Within r²SCAN with semicore states, an O atom (bonded to 2 Ga and 1 Zn at 1.84 to 1.91 Å) in amorphous InGaZnO4 (defect-free, quenched sample 7) (remark: such values missed their lab check; a learned potential made the glass) is found to have a ¹⁷O NMR quadrupolar coupling parameter C_Q of 4.38 MHz.